First-principles data

- α-cristobalite SiO2(101) surface with 4.9 single silanol groups per nm², band of the O-C stretch of CH3 bonded to O (mixed with the skeletal bend at Si bonded to C and three O; 2 modes per cell) at the reacting site after the step O-H* + Si(nPr)(OMe)3 → O-Si(nPr)(OMe)2* + MeOH, 1.6 nm² cell: r²SCAN+rVV10 (remark: such values missed their lab check in r2SCAN+rVV10; the product may have lower forms) intensity-weighted harmonic frequency ΣI_iω_i/ΣI_i 1090 cm⁻¹, harmonic frequency ω of the deuterated analog (D for H) 1099 cm⁻¹